monoclinic Al4SbPAs2 (space group Pm, No. 6)
functional: PW91
electron effective mass m*: 0.15 m₀

orthorhombic MgCdZn2O4 (space group Amm2, No. 38)
functional: r2SCAN meta-GGA
electron effective mass m*: 0.23 m₀

orthorhombic GaAl4P5 (space group Imm2, No. 44)
functional: r2SCAN meta-GGA
remark: doubtful
electron effective mass m*: 0.33 m₀

Ti4PdPt3Sn3Si (space group R3m)
functional: DFT (PBEsol)
electron effective mass m*: 1.32 m₀